Calculated properties

oxidation of the Si-Si bond in the silicon cluster model SiH$_2$(SiH$_3$)-SiH$_3$ by aqueous H$_2$O$_2$/HCl, one-step oxidation mechanism, with 3 additional explicit waters, etchant as a preformed complex at 1 M by ωB97M-V/SMD//B3LYP-D4 (remark: this method missed its lab check; the change with temperature is unreliable) → Gibbs energy barrier at 80 °C (largest rise from the reactants or any minimum reached first) 152.7 kJ/mol, log10 of the Eyring rate per bond in s⁻¹ (80 °C, 1 mol/L of preassociated etchant) -9.7
regular Si-Si bond with added H near the interface of SiO2 on Si(001), a-SiO$_2$ side of interface 2, d = 0.2 Å by DFT (r2SCAN) (remark: one site in one model; a metastable level in HSE06; the passivant doesn't stay bonded at the defect; the defect moves or rebonds away from this site; the same calculation in HSE06 missed its lab check) → transition level above valence band of Si (+1/0) 0.53 eV, transition level above valence band of Si (0/-1) 0.56 eV
bare Ru(0001), (cyclopentadienyl)tris(dimethylamido)hafnium adsorbed on a full inhibitor layer of butanal (bound by butanal → C4H7O* + ½ H2; 3.8 per nm²), 1.57 nm² cell by transition-state theory on r²SCAN+rVV10 (remark: not checked against measurements; with estimated vibrations) → Arrhenius activation energy of molecular desorption (250 °C) 0.66 eV, log10 of the prefactor of molecular desorption in s⁻¹ (250 °C) 19.1, log10 of the rate constant of molecular desorption in s⁻¹ (150 °C) 11.3, log10 of the rate constant of molecular desorption in s⁻¹ (250 °C) 12.8
bond scission of adsorbed SiBrN(CH$_3$)$_2$ that gives N(CH$_3$)$_2$* and SiBr* on Si-terminated MoSi$_2$(112) with the tetragonal crystal structure by harmonic transition-state theory on rev-vdW-DF2 (remark: this method missed its lab check on barriers; the surface itself rearranges) → log10 of the backward rate constant in s⁻¹ (300 °C, per site at unit coverages) 11.0
alpha-quartz SiO$_2$, iron interstitial (Fe$_\text{i}$), charge +2, spin 2, about C1 symmetry, nucleus: O with 2 Si at 1.67 Å and 1 Fe at 2.01 Å, 2.01 Å from the atom with the most spin, mean of 2 alike by r²SCAN on HSE06 geometries (remark: in a test radical the isotropic part was over 25% off the all-electron value) → isotropic ¹⁷O hyperfine coupling a -8.25 MHz, axial ¹⁷O hyperfine coupling b (A∥ = a + 2b) -1.79 MHz
GaN, magnesium–fluorine complex (Mg$_\text{Ga}$–F$_\text{i}$), lowest-energy structure taken separately for each charge by DFT (r2SCAN) (remark: not checked against measurements) → lowest principal value of the elastic dipole (positive if it expands the crystal) (charge -2, Fermi level at the valence band top) 11.8 eV, middle principal value of the elastic dipole (positive if it expands the crystal) (charge -2, Fermi level at the valence band top) 12.6 eV, highest principal value of the elastic dipole (positive if it expands the crystal) (charge -2, Fermi level at the valence band top) 18.1 eV
amorphous Ta$_2$O$_5$ with 4.7 OH/nm², reaction Ru(tmm)(CO)3 → Ru(tmm)(CO)2* + CO (Ru(tmm)(CO)3 = tricarbonyl(trimethylenemethane)ruthenium) at a full inhibitor layer of acetic acid (bound by AcOH + OH* → C2H3O2* + H2O; 3.9 per nm²), 1.27 nm² supercell, gas pressure 10 Pa by transition-state theory on rev-vdW-DF2//r²SCAN+rVV10 (remark: not checked against measurements; an unconfirmed saddle; one patch of a glass that a learned potential made; the reference layer relaxed to a lower form; the slab has a lower form; with estimated vibrations) → Arrhenius activation energy of the reaction from the adsorbed state (250 °C) 1.79 eV, log10 of the rate constant of the reaction from the adsorbed state in s⁻¹ (250 °C) -4.0, log10 of the reverse rate constant in s⁻¹ (250 °C) 8.9, log10 of the reaction probability per collision (250 °C) -16.4
WO$_2$(C$_2$H$_4$)Cl* fragmentation step giving WO$_2$Cl* + C$_2$H$_4$* on an W(110) slab by RPBE//rev-vdW-DF2 → activation barrier from the adsorbed reactant 0.84 eV
non-crystalline SiC hydrogenated to 42 at.% H (cell formula Si$_{40}$C$_{44}$H$_{60}$), reaction Si-Si + HF → Si-F + H-Si of one molecule with one Si-Si bond, reaction at the bond whose TS lies lowest of those examined by r²SCAN+rVV10 (remark: barely checked against measurements; the glass is a bond-switching model; probably about 0.2 eV too low, to judge by coupled cluster on molecules) → activation barrier (from the molecule's lowest state beside the bond) 1.08 eV
the reaction MoO2* → MoO* + O* on Mo(110) precovered with 10.7 O per nm², 1.12 nm² cell by rev-vdW-DF2 (remark: the layer has a lower arrangement that the search missed; the barrier may be too high, as the path starts above the reactants' lowest state; the saddle has no imaginary mode on a rigid slab; the layer rearranges into a higher form than its reference, and a lower one may exist; the barrier may be too low, as DFT didn't follow the whole path) → Mo-O distance in the transition state (breaking bond) 2.87 Å, net Bader charge on the adsorbate in the transition state -1.63 e, zero-point correction to the forward barrier -0.02 eV
HfRuSb (F-43m), r2SCAN structure by r²SCAN + spin-orbit coupling + Boltzmann transport with a constant mean free path (remark: the same calculation in r2SCAN missed its lab check) → ordinary weak-field Hall coefficient at 295 K (negative if electron-like) 2.26 ×10⁻¹⁰ m³/C
gas-phase ion-pair formation e⁻ + BMe(OH) → BMe⁺ + OH⁻ + e⁻ by PBE0-D3(BJ)//ωB97X-D3(BJ) (remark: not checked against measurements) → thermochemical threshold energy at 0 K 12.32 eV
Sr-site-substituted SrTiO$_3$ in the perovskite structure (7 Ca per 8 f.u.), one quasirandom cell at its zero-stress lattice parameters, Pm space group, pseudocubic axes ordered a ≤ b ≤ c by PBEsol on r²SCAN+rVV10 geometries (remark: not checked against measurements) → mean Born effective charge of Ti along a 7.03 e, mean Born effective charge of Ti along b 6.92 e, mean Born effective charge of Ti along c 6.98 e, mean Born effective charge of O along a -3.16 e, mean Born effective charge of O along b -3.13 e, mean Born effective charge of O along c -3.15 e
free-standing monolayer PdS2 (pentagonal) by dielectric-dependent range-separated hybrid r²SCAN (remark: such values missed their lab check) → valence band maximum relative to the vacuum level -6.53 eV
amorphous InGaZnO4, O atom (bonded to 2 In and 1 Ga; 3.04 Å from the defect) at interstitial H (charge +1; as a hydroxyl; nearest metals In at 2.6 Å, Ga at 2.7 Å, Zn at 2.7 Å, Zn at 2.8 Å and Ga at 3.0 Å) by LAK on r²SCAN geometries (remark: such values missed their lab check; a learned potential made the glass; the sign means little, as η is near 1) → quadrupole coupling C_Q of ¹⁷O -3.52 MHz
gas-phase reaction Si(NHiPr)(NMe2)3 → Si(NH2)(NMe2)3 + propene by transition-state theory on ωB97M(2)//PBE0-D3(BJ) (remark: not checked against measurements) → log10 of the high-pressure rate constant in s⁻¹ (200 °C) -19.4, log10 of the high-pressure rate constant in s⁻¹ (300 °C) -13.7, log10 of the high-pressure rate constant in s⁻¹ (400 °C) -9.6
gas-phase reaction Al(dmap)I2 → Al(CH3N(CH2)CH2CH(CH3)O)I + HI, dmap: 1-dimethylamino-2-propoxide by transition-state theory on PBE0-D3(BJ) with Lindemann falloff (remark: the same calculation in ωB97M-V missed its lab check on main-group rates; the saddle lies below the separated products; a bond opens before this saddle, over an unknown barrier) → log10 of an upper bound on the rate constant in s⁻¹ (300 °C, in 100 Pa of N2) -11.2
gas-phase dissociation GeMe(NMe2) → GeMe + NMe2 by PBE0-D3(BJ)//ωB97X-D3(BJ) (remark: not checked against measurements) → bond dissociation energy at 0 K 3.18 eV
amorphous Al$_2$O$_3$ with 7.2 OH/nm², reaction O-H* + MoO2Cl2 → O-MoO2Cl* + HCl at a full inhibitor layer of 2,2,6,6-tetramethyl-3,5-heptanedione (enol) (bound by Hthd + OH* → C11H19O2* + H2O; 1.8 per nm²), less one molecule per cell,, surface cell area 1.11 nm² by rev-vdW-DF2//r²SCAN+rVV10 (remark: not checked against measurements; one patch of a glass that a learned potential made; the slab has a lower form) → transition-state energy (relative to the separated reactants) -0.80 eV, activation barrier (from the adsorbed state) 0.66 eV, reaction energy (from the separated reactants to the adsorbed products) -1.16 eV, reaction energy (from the separated reactants to the separated products) -0.79 eV
the reaction CH3CH(CH2)NC* → CH3C(CH2)NC* + H* on Ni(111) by harmonic transition-state theory on optB88-vdW//rev-vdW-DF2 (remark: the same calculation in rev-vdW-DF2 missed its lab check on barriers) → log10 of the forward rate constant in s⁻¹ (200 °C) 6.3, log10 of the forward rate constant in s⁻¹ (300 °C) 7.3, log10 of the forward rate constant in s⁻¹ (400 °C) 8.1, log10 of the backward rate constant in s⁻¹ (300 °C, per site at unit coverages) 5.1
CCCHCHCHCHCHO adsorbed on Cu(111) by RPBE//rev-vdW-DF2 (remark: the same calculation in rev-vdW-DF2 missed its lab check) → formation energy (against CH4(g), H2O(g) and H2(g)) 12.69 eV
the reaction SiH3CH3* → SiH2CH3* + H* on Ni-terminated δ-Ni2Si(100) (axes b < a < c) by rev-vdW-DF2 (remark: it probably has a faster way to split) → Si-H distance in the transition state (breaking bond) 2.19 Å, magnitude of the transition state's imaginary frequency (rigid slab) 482 cm-1, net Bader charge on the adsorbate in the transition state 0.08 e, zero-point correction to the forward barrier -0.05 eV
(110)-oriented silicon in which every top surface atom carries one F atom, etch step (*Si)SiF3 + *Si-F → *Si-*Si + SiF4(g) (SiF4 leaving, with a neighbour's F; once the site has reacted with 2 F2), cell area 1.25 nm² by r²SCAN+rVV10 (remark: may include the relief of strain in an etched pit) → change in the cell's outward dipole (after the step, with any gaseous product gone, from the surface before the step) 0.10 e Å
Hf4Al3 (P6/mmm), r2SCAN structure by hybrid DFT (HSE06) → product ρλ of resistivity and mean free path (constant mean free path, along a) 43.8 ×10⁻¹⁶ Ω m², product ρλ of resistivity and mean free path (constant mean free path, along c) 12.2 ×10⁻¹⁶ Ω m², product ρλ of resistivity and mean free path (constant mean free path, from the conductivity's mean over directions) 23.6 ×10⁻¹⁶ Ω m²